With PBEsol, we obtain for SiGe8C (R3m) a density of states N(E) averaged over approximately E_F ± 0.2 eV of 0.071 states/eV per atom.